{"compound": "Ru₅Si₃Zr₂", "space_group": "No. 166", "method": "r2SCAN meta-GGA", "density ρ [g/cm³]": 9.00, "energy relative to the most stable decomposition products [meV atom⁻¹]": 34, "cohesive energy [eV per atom]": 6.44}